KBa₂Bi₃O₉ (P-3m1, #164)
functional: r2SCAN
second-highest principal plasma energy divided by the highest: 0.88
imaginary part of the interband dielectric function averaged over 800–2500 nm: 1.5
mean absorption cross section per unit volume of a small sphere in water at wavelengths from 700 to 1350 nm: 42.2 μm² per μm³
mean absorption cross section per unit volume of a small sphere in water at wavelengths from 400 to 700 nm: 8.1 μm² per μm³

Na₂Sb (P-62m, #189)
functional: r2SCAN
second-highest principal plasma energy divided by the highest: 0.06

Y₆B₇F₆ (C2/m, #12)
functional: r²SCAN+rVV10
second-highest principal plasma energy divided by the highest: 0.52

BaPt (Cmcm, #63)
functional: r²SCAN+rVV10
remark: only rough, in a semimetal
second-highest principal plasma energy divided by the highest: 0.68

half-Heusler MgPdSb (F-43m)
functional: r2SCAN
second-highest principal plasma energy divided by the highest: 1

Ca₂AcCu₃O₆ (C2/m, #12)
functional: r²SCAN+rVV10
second-highest principal plasma energy divided by the highest: 0.97

Li3Cu2P2 (P-4m2)
functional: r2SCAN
second-highest principal plasma energy divided by the highest: 1
a* − b*: 25

K2MgPd2 (P4/nmm)
functional: r2SCAN
second-highest principal plasma energy divided by the highest: 1
imaginary part of the interband dielectric function averaged over 800–2500 nm: 6.7
mean absorption cross section per unit volume of a small sphere in water at wavelengths from 700 to 1350 nm: 16.0 μm² per μm³
mean absorption cross section per unit volume of a small sphere in water at wavelengths from 400 to 700 nm: 56.7 μm² per μm³

SrYS₂ (Fd-3m, #227)
functional: r2SCAN
second-highest principal plasma energy divided by the highest: 1
imaginary part of the interband dielectric function averaged over 800–2500 nm: 4.9
mean absorption cross section per unit volume of a small sphere in water at wavelengths from 700 to 1350 nm: 37.9 μm² per μm³
mean absorption cross section per unit volume of a small sphere in water at wavelengths from 400 to 700 nm: 16.2 μm² per μm³

BaSrPt (F-43m, #216)
functional: r2SCAN
second-highest principal plasma energy divided by the highest: 1
imaginary part of the interband dielectric function averaged over 800–2500 nm: 29.7
mean absorption cross section per unit volume of a small sphere in water at wavelengths from 700 to 1350 nm: 5.6 μm² per μm³
mean absorption cross section per unit volume of a small sphere in water at wavelengths from 400 to 700 nm: 35.2 μm² per μm³

NaLi₂Ge (Fm-3m, #225)
functional: r2SCAN
second-highest principal plasma energy divided by the highest: 1

InZrS₂ (P-3m1, #164)
functional: r2SCAN
second-highest principal plasma energy divided by the highest: 1
imaginary part of the interband dielectric function averaged over 800–2500 nm: 12.3
mean absorption cross section per unit volume of a small sphere in water at wavelengths from 700 to 1350 nm: 12.9 μm² per μm³
mean absorption cross section per unit volume of a small sphere in water at wavelengths from 400 to 700 nm: 15.1 μm² per μm³

RaAc2Te3S3 (P21/m)
functional: r²SCAN+rVV10
second-highest principal plasma energy divided by the highest: 0.96

Li₃Ge (Fm-3m, #225)
functional: r2SCAN
second-highest principal plasma energy divided by the highest: 1

Li₂Ag₂Al (R-3m, #166)
functional: r2SCAN
second-highest principal plasma energy divided by the highest: 1

K₂SbTe₃ (P4/nmm, #129)
functional: r²SCAN+rVV10
second-highest principal plasma energy divided by the highest: 1